DFT results

Calculations on an In atom (bonded to 6 O; 3.25 Å from the defect) at interstitial H (charge -1; as H on metal; nearest metals In at 1.8 Å, Zn at 2.0 Å, In at 2.8 Å, In at 2.9 Å and Ga at 2.9 Å) in amorphous In-Ga-Zn oxide (In:Ga:Zn = 2:1:1) with LAK on r²SCAN geometries (remark: such values missed their lab check, which had only other elements; a learned potential made the glass; usually not the lowest form at this charge) yield a quadrupole coupling C_Q of ¹¹⁵In of 107 MHz.

With HSE06 on r²SCAN geometries, we obtain for an In atom (bonded to 6 O; 3.75 Å from the defect) at an O vacancy holding two H (charge 0; as two H on metals; the missing O was bonded to 2 In and 1 Ga; nearest metals Ga at 1.8 Å, In at 2.1 Å, Zn at 3.0 Å, In at 3.2 Å and Zn at 3.4 Å) in amorphous In-Ga-Zn oxide (In:Ga:Zn = 5:1:6) (remark: such values missed their lab check, which had only other elements; a learned potential made the glass; includes a lasting rearrangement of the glass) a quadrupole coupling C_Q of ¹¹⁵In of 264 MHz.

Calculations on an In atom (bonded to 6 O; 2.45 Å from the defect) at interstitial H (charge -1; as a hydroxyl; nearest metals Zn at 2.2 Å, In at 2.5 Å, In at 2.7 Å, Ga at 3.3 Å and Ga at 3.3 Å) in amorphous mixed oxide of indium, gallium and zinc in the atomic proportions 3:1:2 with LAK on r²SCAN geometries (remark: such values missed their lab check, which had only other elements; a learned potential made the glass; the structure isn't a minimum in HSE06; it may ionize in a larger cell; metals trap two of the electrons, and in HSE06 such forms are almost never as stable as charge +1; includes a lasting rearrangement of the glass) yield a quadrupole coupling C_Q of ¹¹⁵In of 291 MHz.

Calculations on an In atom (bonded to 5 O at 2.07 to 2.22 Å) in low-density a-InGaZnO4 (ρ = 5.53 g/cm³) (defect-free, melt-quenched sample 3) with LAK on r²SCAN geometries (remark: such values missed their lab check, which had only other elements; a learned potential made the glass) yield a quadrupole coupling C_Q of ¹¹⁵In of -118 MHz.

Calculations on an In atom (bonded to 5 O; to 6 O without the defect; 2.67 Å from the defect) at an O vacancy holding one H (charge -1; as H on metal; the missing O was bonded to 2 In, 1 Ga and 1 Zn; nearest metals Zn at 1.8 Å, In at 1.8 Å, Zn at 2.5 Å, In at 2.7 Å and In at 3.5 Å) in amorphous mixed oxide of indium, gallium and zinc in the atomic proportions 4:1:1 with HSE06 on r²SCAN geometries (remark: such values missed their lab check, which had only other elements; a learned potential made the glass; it may ionize in a larger cell; metals trap two of the electrons, and in HSE06 such forms are almost never as stable as charge +1) yield a quadrupole coupling C_Q of ¹¹⁵In of 216 MHz.

Calculations on an In atom (bonded to 5 O; 3.83 Å from the defect) at an O vacancy (charge 0; the missing O was bonded to 3 In; nearest metals In at 1.7 Å, In at 2.0 Å, In at 2.6 Å, In at 3.8 Å and In at 3.8 Å) in amorphous In2O3 with HSE06 on r²SCAN geometries (remark: such values missed their lab check, which had only other elements; a learned potential made the glass; it may ionize in a larger cell) yield a quadrupole coupling C_Q of ¹¹⁵In of 223 MHz.

Calculations on an In atom (neighbours O at 2.01, 2.06, 2.11 and 2.15 Å; nearest metal Ga at 3.27 Å; 3.5 Å from the defect) at interstitial H (charge +1; as a hydroxyl; nearest metals Ga at 2.4 Å, Ga at 2.7 Å, In at 2.8 Å, Ga at 3.1 Å and Ga at 3.4 Å) in amorphous mixed oxide of indium, gallium and zinc in the atomic proportions 3:2:1 with LAK on r²SCAN geometries (remark: such values missed their lab check, which had only other elements; a learned potential made the glass) yield a quadrupole coupling C_Q of ¹¹⁵In of -343 MHz and a field-gradient asymmetry η of 0.47.

Calculations on an In atom (bonded to 5 O; 2.68 Å from the defect) at an O vacancy holding two H (charge +2; as one H on metal and a hydroxyl; the missing O was bonded to 4 In; nearest metals In at 2.1 Å, In at 2.3 Å, In at 2.6 Å, In at 2.6 Å and In at 3.3 Å) in amorphous mixed oxide of indium, gallium and zinc in the atomic proportions 4:2:3 with r2SCAN (remark: such values missed their lab check, which had only other elements; a learned potential made the glass; the sign means little, as η is near 1) yield a quadrupole coupling C_Q of ¹¹⁵In of -320 MHz and a field-gradient asymmetry η of 0.94.